[rev-vdW-DF2] a bilayer of H-MoSTe (S-Mo-Te from the bottom) in AbA BcB stacking, sites lettered from the bottom, anions in capitals (remark: not checked against measurements; rough, as the gap is nearly or fully closed): potential step (top vacuum minus bottom vacuum) = 2521.9 mV, interlayer shear phonon frequency with the layers treated as rigid = 20.4 cm⁻¹, rigid-layer breathing mode frequency = 30.9 cm⁻¹